The Mg(Si)-O(C) associate in 4H-SiC (4H polytype, charge -1, spin 1/2, on the hexagonal site of C and the quasi-cubic site of Si, about Cs symmetry, nucleus: Si with 4 C at 1.89 to 1.90 Å, 2.7 Å from the atom with the most spin) was studied in DFT-HSE06 (remark: the isotropic part lacks core polarization), where its isotropic ²⁹Si hyperfine parameter A_iso equals -37.6 MHz and its anisotropic ²⁹Si hyperfine constant b (A∥ = a + 2b) equals -1.62 MHz.